Simulation summary

Calculations on P_Si–Ge_Si in 4H-SiC (4H polytype, charge +1, on the Si site with 4 C at 1.89 to 1.90 Å and the Si site with 4 C at 1.88 to 1.89 Å, atom: P with 4 C at 1.81 to 1.82 Å, part of the defect) with HSE06 ΔSCF on r²SCAN geometries (remark: such values missed their lab check, which had only other elements) yield a P 2p XPS chemical shift vs. P on the Si site (q = +1) of -0.02 eV. Calculations on a C dangling bond (backed by three C) near the interface of SiO2 on diamond(111) (0.9 Å into the diamond from interface 2) with HSE06 hybrid DFT (remark: one site in one model; this method failed its lab check on Si and SiC) yield a transition level above valence band of diamond (+1/0) of 0.00 eV, a transition level below conduction band of diamond (+1/0) of 5.29 eV, a +1/0 trap level above the valence band edge of amorphous SiO2 of 3.45 eV, an energy from the +1/0 transition level up to the amorphous SiO2 CBM of 4.02 eV, a transition level above valence band of diamond (0/-1) of 3.20 eV and a transition level below conduction band of diamond (0/-1) of 2.10 eV. With HSE06 hybrid DFT, we obtain for N_O–Ge_Ga in monoclinic Ga2O3 (charge +1, spin 1/2, on the Ga site with 4 O at a mean 1.84 Å and the O site with 3 Ga at a mean 1.87 Å, about C1 symmetry, nucleus: N with 1 Ge at 1.83 Å and 2 Ga at 1.91 to 2.01 Å, part of the defect and with the most spin) an isotropic part of the nitrogen-14 hyperfine tensor of 34.4 MHz, a nitrogen-14 anisotropic hyperfine parameter (A∥ − a)/2 of 41.2 MHz, a CQ(¹⁴N) of 3.75 MHz, an asymmetry parameter η of 0.53, a net unpaired spin inside the atomic Voronoi polyhedron of 0.867 electrons and a net s-electron spin within the atom's projector augmented-wave sphere of 0.023 electrons. Calculations on the point defect Fe_Y in C-type Y2O3 (6-coordinate Y site, mean Y–O bond length 2.28 Å, spin-only moments 4 μB (charge -1) and 3 μB (charge -2), charge -1 in a higher-lying local minimum) with HISS (remark: the host also self-traps holes; such values missed their lab check) yield a FWHM at 0 K of the luminescence from hole capture by a centre of charge -2 of 0.52 eV.